formula	case	functional	remark	average ICOHP per intact back bond to O or W prior to modification, for surface W subsequently coordinated by 1 added Cl [eV]	modified-surface average ICOHP of uncleaved back bonds to oxygen and tungsten, for surface tungsten bound to 1 of the introduced chlorine atoms [eV]
W(110), with half a layer of O in threefold hollows (2×1), after adsorbing 10.6 Cl per nm²	1.13 nm² cell	r²SCAN+rVV10	a rebuilt layer, which a real surface needn't reach; from a provisional projection	-2.67	-2.71